At the PBE+D3(BJ) level, W2ZrMoTe8 in Pm shows a mean distance from Mo to its 8 nearest neighbours of 2.806 Å and a mean distance from Zr to its 8 nearest neighbours of 2.908 Å. At the r²SCAN+D3(BJ) level, monoclinic WMoTe4 in P21/m shows a mean distance from Mo to its 8 nearest neighbours of 2.784 Å.